{"formula": "AlP (F-43m) with Si on 3.12% of the P sites (7.6×10²⁰ cm⁻³)", "case": "periodic array of neutral dopants, at the undoped r2SCAN lattice, site symmetry -43m, no spin-orbit coupling", "xc": "HSE06 on r2SCAN geometries", "remark": "not checked against measurements; another form is close in energy, and other methods may prefer it; unreliable, as the coarse k-mesh may polarize the carriers falsely; its carriers are neither clearly free nor bound", "spin splitting at the bottom of the conduction band (E_minority − E_majority) [eV]": 0.006}
{"formula": "4H-SiC (P63mc) doped with boron to 1.0×10²¹ cm⁻³ (2.08% of the carbon sites)", "case": "neutral dopant in a periodic supercell, quasi-cubic site with 4 Si neighbors, undoped r2SCAN lattice parameters, 3m site symmetry, without SOC", "xc": "HSE06 on r2SCAN geometries", "remark": "not checked against measurements; another form is close in energy, and other methods may prefer it; unreliable, as the coarse k-mesh may polarize the carriers falsely; its carriers are neither clearly free nor bound", "spin splitting at the bottom of the conduction band (E_minority − E_majority) [eV]": 0.008}